r2SCAN+rVV10 predicts that BaTb2S4(001) (Pnma) (terminated by S over BaS) (remark: 4f levels left out) has a calculated E_gap at the surface of 1.89 eV.
r2SCAN meta-GGA gives Sr2Ir(OH)8(010) (P21/c) (terminated by H over O) a calculated E_gap at the surface of 0.75 eV.
r2SCAN meta-GGA gives inverse spinel dizinc stannate(110) (Imma) (terminated by a half layer of Zn over ZnSnO4) a calculated E_gap at the surface of 1.58 eV.
r2SCAN meta-GGA gives ZnPdF6(01-12) (R-3) (terminated by F over 2 F) a calculated E_gap at the surface of 1.79 eV.